crystal; symmetry; system; method; remark; result
hexagonal zinc indium sulfide; P6_3mc, No. 186; -2% uniaxial strain along [1-100]; PBE+D3(BJ); -; lowest zone-center optical phonon frequency (negative if imaginary) 16.64 1/cm
MgAuZn2; Fm-3m, No. 225; -; DFT (PBEsol); -; lowest zone-center optical phonon frequency (negative if imaginary) 112.5 1/cm
NaZnHBr2; Pmmm; -; SevenNet-0 (machine-learned potential); -; lowest zone-center optical phonon frequency (negative if imaginary) -60.98 1/cm
Rb2Mg2SbBi; P4mm, No. 99; +1% uniaxial strain along [001]; DFT (PBE); -; lowest zone-center optical phonon frequency (negative if imaginary) 54.93 1/cm
CsBa2AsCl2; P-6m2, No. 187; +2.25% uniaxial strain along [11-20]; vdW-DF-C09; -; lowest zone-center optical phonon frequency (negative if imaginary) 38.93 1/cm
ferroelectric lithium niobate; R3c, No. 161; -1.5% biaxial strain in the (0001) plane; DFT (LDA); -; lowest zone-center optical phonon frequency (negative if imaginary) 159.8 1/cm
tungsten ditelluride; -; 2D sheet, +0.5% biaxial strain in its plane; Stillinger-Weber (force field); -; lowest zone-center optical phonon frequency (negative if imaginary) 111.2 1/cm
CdHgSeTe; P3m1, No. 156; -; DFT (r2SCAN); -; lowest zone-center optical phonon frequency (negative if imaginary) 21.43 1/cm
MgZn2O3; R3, No. 146; at 5 GPa; DFT (PBEsol); -; "lowest zone-center optical phonon frequency (negative if imaginary) 100.4 1/cm; ⟨ε∞⟩ 4.069; n∞ (orientational average) 2.017"
B2 ScAl; -; +3% biaxial strain in the (111) plane; PET-OMAD-S (machine-learned potential); -; lowest zone-center optical phonon frequency (negative if imaginary) 255.6 1/cm
silica; Fd-3m, No. 227; -; PET-OMAD-S+D3(BJ) (machine-learned potential); -; lowest zone-center optical phonon frequency (negative if imaginary) -95.88 1/cm
rutile (titanium dioxide); -; -; MACE-MPA-0 (machine-learned potential); -; lowest zone-center optical phonon frequency (negative if imaginary) -111.2 1/cm
BaMgSe2; R-3m; at 4 GPa; PBE+D4; doubtful; lowest zone-center optical phonon frequency (negative if imaginary) 116.6 1/cm
hafnium monosilicide; Cmmm, No. 65; -; DFT (r2SCAN); -; lowest zone-center optical phonon frequency (negative if imaginary) 94.40 1/cm
Ga4Al4N7P; Cm, No. 8; -; MACE-MPA-0+D3(BJ) (machine-learned potential); -; lowest zone-center optical phonon frequency (negative if imaginary) 91.89 1/cm
Ba2TiSnO6; Fm-3m; -; DFT (PBEsol); -; "lowest zone-center optical phonon frequency (negative if imaginary) 120.0 1/cm; ⟨ε∞⟩ 5.313; n∞ (orientational average) 2.305; extraordinary minus ordinary refractive index 0.000"
Na3AuI4; R-3m, No. 166; -; DFT (PBE); -; lowest zone-center optical phonon frequency (negative if imaginary) -33.41 1/cm
1T-tantalum diselenide; -; -2.25% biaxial strain in the (0001) plane; PBE+D3(BJ); -; lowest zone-center optical phonon frequency (negative if imaginary) 157.7 1/cm
PtPb4C4Sn; P3m1; -; PET-OMat-S (machine-learned potential); -; lowest zone-center optical phonon frequency (negative if imaginary) 24.65 1/cm
GaAl2B2N5; R3m, No. 160; -; DFT (PBE); -; "lowest zone-center optical phonon frequency (negative if imaginary) 111.8 1/cm; ⟨ε∞⟩ 5.047; n∞ (orientational average) 2.247; extraordinary minus ordinary refractive index -0.029"
Zr3Si5C8; P3m1, No. 156; +2% uniaxial strain along [0001], other dimensions held; DFT (PBE); -; lowest zone-center optical phonon frequency (negative if imaginary) -25.12 1/cm
LuInGa2O6; P-3m1, No. 164; -; SevenNet-0+D3(BJ) (machine-learned potential); -; lowest zone-center optical phonon frequency (negative if imaginary) 74.82 1/cm
SnPbS2; P4/mmm, No. 123; +3% shear strain between [110] and [001]; DFT (PBEsol); -; lowest zone-center optical phonon frequency (negative if imaginary) -83.66 1/cm
SnSi3; Fmm2, No. 42; +3% uniaxial strain along [001]; DFT (PBEsol); -; lowest zone-center optical phonon frequency (negative if imaginary) 91.01 1/cm